First-principles data

PET-MAD (a learned potential) gives a Σ13(134) grain boundary in Cu with S for its tight atom a segregation energy per defect of -0.951 eV, a boundary energy of 0.445 J/m² and an excess volume of 0.659 Å.
PET-MAD (a learned potential) predicts that the Σ3(111) GB in Cu with interstitial O at site 3 in a 3× supercell has a segregation energy per defect of -0.245 eV, a boundary energy of -0.216 J/m² and an excess volume of 0.589 Å.